Q: What does SCAN give for β-NiZn (Pm3̄m) (remark: doubtful: the average over energy may be far from the value at the Fermi level itself, and can even change the other way)?
A: The DOS near E_F (about ±0.4 eV) is 0.485 states/eV per atom.

Q: What does DFT (r2SCAN) give for CuAl intermetallic (Pm3̄m) (remark: without LO-TO splitting)?
A: The highest Γ-point phonon frequency is 265 1/cm.